Computed values

1. bare Ru(0001), Cl atom (in Cl2MoO; bonded to Mo, and to Ru of the surface) of the adsorbed product of the step MoO2Cl2 → MoOCl2* + O*, coverage 0.99 per nm²: r2SCAN ΔSCF on r2SCAN+rVV10 geometries (remark: not checked against measurements; the product may have lower forms) chemical shift of the chlorine 2p3/2 binding energy relative to chlorine bonded to molybdenum in MoO$_2$Cl$_2$ vapour, corrected by adding the work function of the adsorbate-free surface -2.64 eV, initial-state contribution to the chlorine 2p3/2 chemical shift from chlorine bonded to molybdenum in MoO$_2$Cl$_2$ vapour, corrected by adding the adsorbate-free substrate's work function 0.25 eV, final-state component ΔE$_{final}$ of the Cl 2p3/2 shift from Cl bonded to Mo in MoO$_2$Cl$_2$ gas, after addition of the work function of the surface without adsorbate -2.89 eV
2. gas-phase ion-pair formation e⁻ + TaCl4(NEt2) → TaCl4⁻ + NEt2⁺ (rearranged) + e⁻: ωB97M-V//ωB97X-D3(BJ) (remark: not checked against measurements; a ground state's spin is unsure) thermodynamic threshold (T = 0 K) 6.38 eV
3. La,Y-codoped polar orthorhombic (Pca2_1) Hf$_{0.5}$Zr$_{0.5}$O$_2$ with La on 3.12% and Y on 3.12% of the cation sites and compensating vacancies on 1.56% of the O sites, stress-free, one quasi-random Hf15Zr15LaYO63 cell: r2SCAN+rVV10 effective coordination number of La 6.4, mean interatomic distance from La to its bonded neighbors 2.400 Å, effective coordination number of Hf 6.7, mean interatomic distance from Hf to its bonded neighbors 2.130 Å, effective coordination number of Zr 6.6, mean interatomic distance from Zr to its bonded neighbors 2.144 Å
4. sinoite (disilicon dinitride oxide), vacancy–F defect pair (V$_{\mathrm{Si}}$–F$_{\mathrm{O}}$), charge -1, spin 1, about C1 symmetry, nucleus: O with 2 Si at 1.62 to 1.63 Å, 5.27 Å from the atom with the most spin: HSE06 smallest-magnitude principal value of the ¹⁷O hyperfine tensor -0.61 MHz, ¹⁷O A-tensor eigenvalue of intermediate magnitude -0.71 MHz, ¹⁷O principal hyperfine coupling constant (largest in magnitude) -4.15 MHz, core correction A$_{1c}$ to the ¹⁷O Fermi-contact hyperfine coupling 0.77 MHz
5. Si$_{0.5}$Ge$_{0.5}$(001) 2×1 surface under H coverage, reaction H* + H* → H2(g) (recombinative desorption) at the two atoms of one dimer (Si-H and Si-H), 2.46 nm² cell: rev-vdW-DF2//r2SCAN+rVV10 (remark: not checked against measurements; one random arrangement of the alloy) reaction energy to the separated products 1.86 eV, energy of reaction to the adsorbed products (desorption not included) 1.81 eV, energy cost of desorbing the gaseous product from the surface 0.06 eV
6. SiOCH, modeled as methylated amorphous SiO$_2$ with 2.8 Si-CH$_3$ and 1.4 OH per nm², reaction O-H* + Si(OH)(OtBu)3 → O-Si(OtBu)3* + H2O (Si(OH)(OtBu)3 = tris(tert-butoxy)(hydroxy)silane), 1.45 nm² cell: optB88-vdW//r2SCAN+rVV10 (remark: not checked against measurements; one patch of a glass that a learned potential made; the slab may have a lower form) E(adsorbed products) − E(separated reactants) -1.34 eV, reaction energy to the fully separated products, referenced to the separated reactants -0.98 eV, reaction energy for desorption of the gaseous product 0.36 eV
7. intrinsic stacking fault parallel to (111) in randomly alloyed cubic (zinc-blende) Ga$_{0.25}$Al$_{0.75}$Sb, without segregation: HSE06 on r2SCAN geometries (remark: the same calculation in r2SCAN missed its lab check) stacking fault energy 29.7 mJ/m²
8. rearranged form of bare β-Ga2O3(010), after replacing 2.9 O per nm² by S, reaction O(surface) + 1/2 S2(g) → S(surface) + 1/2 O2(g), 1.37 nm² cell: r2SCAN+rVV10 (remark: not checked against measurements) mean ΔE$_{rxn}$ from zero up to this coverage 0.43 eV
9. In-Ga-Zn oxide (amorphous, 10:1:1 metal atomic ratio), In atom (bonded to 6 O at 2.08 to 2.52 Å), defect-free, quenched sample 3: r2SCAN with semicore states (remark: such values missed their lab check, which had only other elements; a learned potential made the glass) C_Q(¹¹⁵In) -260 MHz
10. polar o-phase (Pca21) Hf$_{0.5}$Zr$_{0.5}$O$_2$ (111) film with 3 layers of metal ions and vacuum on both sides, polar axis c, Hf and Zr in alternate planes, with 4 H2O taken up on each face and 1 × (H⁺ taken off on the positive face and H⁺ added on the negative face) per 45 Å² cell: r2SCAN+rVV10 (remark: not checked against measurements) in-plane surface stress τ in the direction of the 7.14 Å cell vector (positive in tension) 0.86 N/m, surface stress perpendicular to the 7.14 Å cell edge (tensile positive) 0.85 N/m, absolute in-plane shear surface stress parallel to the 7.14 Å cell edge 0.02 N/m
11. Ir (Fm-3m), W on Ir's site: PBEsol + defect scattering theory (remark: spin-orbit coupling would change it) residual resistivity per atomic percent in the dilute limit 2.01 μΩ cm per at.%
12. borosilicate glass with an atomic ratio B:Si = 4:15 (modeled as Si$_{30}$B$_8$O$_{72}$), reaction Si-O + HF → Si-F + H-O of one molecule with one Si-O bond, at one 1.63 Å bond picked for a low transition state, with the attacked Si bonded to 4 O, and the leaving O to 2 Si at an angle of 133° to the bond: r2SCAN+rVV10 (remark: the glass is a bond-switching model) zero-point vibrational energy correction for the pre-reactive complex with respect to the separated molecule and glass 0.07 eV, ZPE correction to the barrier measured from the separated reactants (free gas and empty glass) 0.00 eV, ZPE correction to the reaction energy (from the gas-phase molecule and pristine glass) 0.10 eV
13. Si(100)-(2×1), with one Cl on each dimer atom, etch step (*Si)2(*SiCl)Si• + CH2F2(g) → (*Si)2(*SiCl)SiF + CH2F(g) (the dangling bond taking F from CH2F2), 1.18 nm² cell: r2SCAN+rVV10 (remark: this method missed its lab check on barriers; semilocal DFT tends to lower or remove radicals' barriers) E$_a$ (from the adsorbed state) 0.71 eV, transition-state energy relative to the separated reactants 0.50 eV, reverse activation energy relative to the adsorbed products 1.26 eV, overall activation energy (maximum energy rise from any state to any later state, desorption included) 0.71 eV
14. CH3NCH2 adsorbed on Si-terminated PtSi(011) (axes b < a < c): rev-vdW-DF2 (remark: this method missed its lab check) ΔE$_{ads}$ (negative for stable adsorption) -1.97 eV, formation energy referenced to gas-phase CH$_4$, NH$_3$ and H$_2$ 1.14 eV
15. TiO$_2$ in the anatase structure with Ti-site substitution of 1 Si per 8 f.u., stress-free, space group P-42m, the ideal anatase cell's axes a ≤ b: r2SCAN+rVV10 (remark: not checked against measurements) cell parameter a 3.731 Å, length of lattice vector b 3.731 Å, c lattice parameter 9.452 Å, V/Z 32.90 Å³
16. trimolybdenum silicide (Pm-3n), freestanding 0.43 nm thick membrane with (100) surface orientation, made, 3 atomic layers, both faces Mo/Si-terminated: RPBE on rescaled r2SCAN geometries (remark: not checked against measurements) E − E$_{bulk}$ per atom (0 K, μ of excess atoms set to that of diamond-cubic Si) 1.008 eV/atom, excess energy per unit nominal surface area at 0 K with diamond-structure silicon as the reference for surplus atoms 2.33 J/m^2
17. orthorhombic tantalum(V) nitride, Si dopant on a Ta site, on the 8f site with 6 N neighbours at a mean 2.09 Å: r2SCAN with HSE06 band edges (remark: a further charge may be stable; this method missed its lab check) highest stable charge q 3 e, minimum stable charge q$_{min}$ -1 e
18. In_Si defect 2.5 Å beneath the Ni/Si-terminated (111) surface of NiSi, axes b < a < c: r2SCAN+rVV10 on rescaled rev-vdW-DF2 geometries (remark: the same calculation in rev-vdW-DF2 missed its lab check on pure metals) substitution energy of In for Si (In referenced to gas-phase InH$_3$ minus 3/2 H$_2$, Si to solid Si) -0.76 eV, energy of segregation from the corresponding site 4.9 Å deep to this site (negative if favorable) 0.01 eV
19. calcium disilicide (R-3m), off-center N_Si, the 6c Si site whose nearest neighbor is Si at 2.38 Å: PBEsol (remark: not checked against measurements) formation energy relative to the most stable N site in the extreme Ca-rich limit, where a native defect has zero formation energy 0.13 eV, formation energy relative to the most stable N site in the extreme Si-rich limit, where a native defect has zero formation energy 1.53 eV, formation energy relative to the most stable N site, at the midpoint of the chemical potential range 0.83 eV
20. Ru(C$_2$H$_5$)F$_4$ adsorbate on RuAl(100), Al-terminated: optB88-vdW//rev-vdW-DF2 (remark: the same calculation in rev-vdW-DF2 missed its lab check) reaction energy to form it from solid ruthenium and gaseous CH$_4$, HF and H$_2$ -3.99 eV
21. shorted capacitor of monoclinic (P21/c) Hf0.5Zr0.5O2 (001) between Ti-ended TiN(111) electrodes, 8 cation planes thick, ordered alloy, clamped to the polar phase's lattice, twofold axis a along the polar phase's long axis, rock-salt TiN strained to fit the film, abrupt single-domain model: LDA on r2SCAN+rVV10 geometries (remark: not checked against measurements) magnitude of the normal component of the electric field within the film 0.1 MV/cm
22. a-InGaZnO$_4$ (cooling rate 270 K/ps), In atom (neighbours O at 2.08, 2.11, 2.13, 2.16 and 2.18 Å; nearest metal Zn at 3.06 Å), defect-free, quenched sample 4: HSE06 ΔSCF on r2SCAN geometries (remark: not checked against measurements; a learned potential made the glass) core-electron binding energy shift ΔCEBE of In 3d from the In mean in the defect-free film 0.20 eV
23. free-standing TiO$_2$ in the rutile structure (P42/mnm, (001) slab, thickness = 10 cation layers), 2×2 cell, with 2 NH3 taken up on each face per 84 Å² cell: r2SCAN+rVV10 (remark: not checked against measurements) eff. coordination no., cation layer 1 from the surface, avg. of both faces 4.1, eff. coordination no., cation layer 2 from the surface, avg. of both faces 4.6, eff. coordination no., cation layer 3 from the surface, avg. of both faces 5.5, eff. coordination no., cation layer 4 from the surface, avg. of both faces 5.5, eff. coordination no., cation layer 5 from the surface, avg. of both faces 5.7
24. monoclinic As2Se3 (P21/c), interstitial Ti: G0W0 from r2SCAN + r2SCAN+rVV10 relaxation energies (remark: a lower state may be missing; less sure for a partly filled d or f shell; a charge may not be stable; an unsure finite-size correction; not converged with the cell's size; not checked against measurements) (4+/3+) defect level above the top of the valence band 0.11 eV